Computed values

compound  case  theory  remark  mean static electronic polarisability [Å3]
gaseous Ti(GeH3)(NMe2)3  name: tris(dimethylamido)(germyl)titanium  ωB97M-V without VV10//ωB97X-D3(BJ)  not checked against measurements  27.8
gaseous ScH(iPr)2  name: hydridodiisopropylscandium  ωB97M-V without VV10//ωB97X-D3(BJ)  not checked against measurements  17.7
gaseous VCl3(NHtBu)  name: (tert-butylamido)trichlorovanadium  ωB97M-V without VV10//ωB97X-D3(BJ)  not checked against measurements  21.0